We ran Stillinger-Weber (force field) on Hg3ZnS4 (space group Amm2) (at 2 GPa) (remark: without LO-TO splitting) and found that its highest phonon wavenumber at q = 0 (without LO–TO splitting) is 431 1/cm.